Computed values

| Compound | Symmetry | Functional | Remark | E_form [eV per atom] | expt. |
|---|---|---|---|---|---|
| Ga4O3 | P21/m | PBE+D3(BJ) | - | -1.1 | - |
| HfNb3N4 | C2/m | revPBE | doubtful: it includes the strain energy of another functional's geometry | -1.1 | - |
| K2TlIn | F-43m | PBE+D3(BJ) | - | -0.1 | - |
| LiAg2F6 | P321 | r2SCAN | doubtful: it includes the strain energy of another functional's geometry | -1.6 | - |
| PtNi4Al5 | P4/mmm | rev-vdW-DF2 | - | -0.7 | - |
| ZrPdTe4 | P2/m | rev-vdW-DF2 | - | -0.5 | - |
| BiMn3O6 | P63mc | PBE+U | - | -1.9 | - |
| ScInH2F2 | R3m | PET-MAD-S 1.6 (machine-learned potential) | doubtful: it includes the strain energy of another functional's geometry | -1.6 | - |
| Hg2AsBr | R3m | PW91 | - | -0.3 | - |
| TaSnS2Te2 | P-6m2 | PBE+D3(BJ) | - | -0.6 | - |
| Al5PAs4 | R3m | SevenNet-0+D3(BJ) (machine-learned potential) | - | -0.5 | - |
| PtNi3Ge2Si2 | Pm | PBE | - | -0.4 | - |
| InFe2GaO5 | C2/c | PBE+U | - | -1.8 | - |
| Cu6ZnBi | Pmm2 | r2SCAN | - | 0.1 | - |
| CdZn4S5 | R3m | PBEsol | - | -0.8 | - |
| FeBSe3 | R-3c | PBE | doubtful | 0.0 | - |
| Sc2AlP3 | Immm | PET-OMat-S (machine-learned potential) | - | -1.0 | - |
| La2YLuO6 | Pm | SevenNet-0 (machine-learned potential) | - | -3.5 | - |
| Ga2AlPAs2 | I-4m2 | TPSS | - | -0.4 | - |
| Ru7Si4 | P-6m2 | MACE-MPA-0 (machine-learned potential) | - | -0.3 | - |
| orthorhombic Ni2Si | - | r²SCAN+rVV10 | doubtful: it includes the strain energy of another functional's geometry | -0.6 | formation enthalpy -33.6 kcal/mol (δ, orthorhombic) |
| Li3GeC2 | Imm2 | PBEsol | doubtful: it includes the strain energy of another functional's geometry | 0.4 | - |
| Ge2SbBiS5 | P3m1 | r2SCAN | doubtful: it includes the strain energy of another functional's geometry | -0.3 | - |
| GaB2Al3Sb6 | P31m | PBEsol+D3(BJ) | doubtful: it includes the strain energy of another functional's geometry | 0.2 | - |